Computed values

Compound & Symmetry & Method & ΔEf [eV atom⁻¹] & measured \\
\hline
WSi2 & Fddd & r²SCAN & -0.18 & WSi2 (I4/mmm): formation enthalpy = -94.1 kJ/mol (298 K) \\